Simulation summary

Cu(CH5N)(H2O)5²⁺ (aq), octahedral, doublet, ligand bound by 1 amine N; ligand, in any protonation state: methylamine | B3LYP-D4/C-PCM with no outer waters | Cu–N_amine bond distance 1.985 angstrom | minimum Cu–O(H2O) bond distance 2.030 angstrom | largest Cu–Ow bond distance 2.311 angstrom